DFT results

Task: estimate the r2SCAN result for LiCdInI4 (Pnma).
Answer: formation enthalpy -0.84 eV/atom

Task: estimate the HSE06+D3 result for RbNaLiCuTe2 (P-4m2).
Answer: formation enthalpy -0.93 eV/atom

Task: estimate the PBEsol result for LaAl2N3 (Cmc21).
Answer: formation enthalpy -1.41 eV/atom

Q: What does r2SCAN+rVV10 give for Ir2Be (P-3m1)?
A: The formation enthalpy is -0.14 eV/atom.

Task: estimate the r2SCAN result for GaAl5O9 (P3c1).
Answer: formation enthalpy -3.10 eV/atom

Q: What does r2SCAN+U give for LiY7Cu15TaO32 (P1)?
A: The formation enthalpy is -1.96 eV/atom.

Task: estimate the r2SCAN result for ScCo4Si2 (P4_2/mnm).
Answer: formation enthalpy -0.45 eV/atom

Q: What does r2SCAN give for Rb3Sc7Zr3S15 (Cm)?
A: The formation enthalpy is -2.01 eV/atom.

Task: estimate the r2SCAN result for KAu6Sb2 (P4/mmm).
Answer: formation enthalpy -0.14 eV/atom

Q: What does r2SCAN+D4 give for La5Ge2Se2 (P-3m1)?
A: The formation enthalpy is -1.44 eV/atom.

Q: What does r2SCAN+U give for MoB2O6 (C2)?
A: The formation enthalpy is -2.24 eV/atom.

Task: estimate the r2SCAN result for PbGe24Si11O72 (P222).
Answer: formation enthalpy -2.08 eV/atom